{"compound": "Zn₂Cd₂MgSr", "space_group": "P3̄m1, no. 164", "method": "OFR2", "density of electronic states g(E) within roughly 0.2 eV on either side of the Fermi level [states/eV per atom]": 0.435}